Y-Hg compound YHg [Pm-3m, No. 221], r2SCAN-relaxed structure; HSE06 + Boltzmann transport with a constant mean free path (remark: the same calculation in r2SCAN missed its lab check; the mean Hall coefficient's sign depends on the scattering that is assumed); ordinary weak-field Hall coefficient at 295 K (negative if electron-like) 1.06 ×10⁻¹⁰ m³/C
Mo2Ni6P3 (molybdenum nickel phosphide) [Pmmn, No. 59], r²SCAN meta-GGA geometry, axes labelled b, c, a from longest to shortest; r2SCAN+SOC + Boltzmann transport with a constant relaxation time (remark: the same calculation in r2SCAN missed its lab check on Hall coefficients for a constant mean free path); ordinary weak-field Hall coefficient at 295 K (negative if electron-like) (field along a) -1.15 ×10⁻¹⁰ m³/C; ordinary weak-field Hall coefficient at 295 K (negative if electron-like) (field along b) 7.71 ×10⁻¹⁰ m³/C; ordinary weak-field Hall coefficient at 295 K (negative if electron-like) (field along c) 3.60 ×10⁻¹⁰ m³/C; ordinary weak-field Hall coefficient at 295 K (negative if electron-like) (averaged over directions) 3.39 ×10⁻¹⁰ m³/C
Pt-Cd-Zn compound Pt2CdZn [P4/mmm, No. 123], r2SCAN-relaxed structure; PBEsol + Boltzmann transport with a constant mean free path (remark: the same calculation in r2SCAN missed its lab check); ordinary weak-field Hall coefficient at 295 K (negative if electron-like) (field along a) 0.270 ×10⁻¹⁰ m³/C; ordinary weak-field Hall coefficient at 295 K (negative if electron-like) (field along c) 3.87 ×10⁻¹⁰ m³/C; ordinary weak-field Hall coefficient at 295 K (negative if electron-like) (averaged over directions) 1.47 ×10⁻¹⁰ m³/C
Cs [Im-3m, No. 229], r2SCAN-relaxed structure; LAK + Boltzmann transport with a constant mean free path (remark: the same calculation in r2SCAN missed its lab check); ordinary weak-field Hall coefficient at 295 K (negative if electron-like) -7.64 ×10⁻¹⁰ m³/C